DFT results

α-Al2O3 (R-3c), Ca on Al's site next to Ga on Al's site, charge 0, spin 1/2, about C1 symmetry, nucleus: Ga with 5 O at 1.84 to 2.10 Å, part of the defect, 2.3 Å from the atom with the most spin by hybrid DFT (HSE06) (remark: the isotropic part lacks core polarization) → isotropic ⁶⁹Ga hyperfine coupling a -71.5 MHz, axial ⁶⁹Ga hyperfine coupling b (A∥ = a + 2b) -2.33 MHz
monoclinic Ga2O3, Ca_Ga–Zn_Ga complex, charge -1, spin 1/2, on the Ga site with 4 O at a mean 1.84 Å and the Ga site with 6 O at a mean 2.00 Å, about C1 symmetry, nucleus: Ga with 4 O at 1.83 to 1.87 Å, 3.43 Å from the atom with the most spin by hybrid DFT (HSE06) (remark: the isotropic part lacks core polarization) → isotropic ⁶⁹Ga hyperfine coupling a -15.0 MHz, axial ⁶⁹Ga hyperfine coupling b (A∥ = a + 2b) 0.34 MHz
GaN, Mn_Ga–P_N complex, charge +2, spin 1, about C3v symmetry, nucleus: Ga with 3 N at 1.92 Å and 1 P at 2.27 Å, 3.7 Å from the atom with the most spin, mean of 3 alike by r2SCAN on HSE06 geometries (remark: the isotropic part lacks core polarization; in a test radical the isotropic part was over 25% off the all-electron value) → isotropic ⁶⁹Ga hyperfine coupling a 12.0 MHz, axial ⁶⁹Ga hyperfine coupling b (A∥ = a + 2b) 2.64 MHz